First-principles data

compound, space group, theory, ΔE_f [eV per atom]
Sm4Fe3PdO12, P21/c, r2SCAN, -2.62
orthorhombic calcium nickel silicide (Ca2NiSi2), Cmcm, r2SCAN, -0.55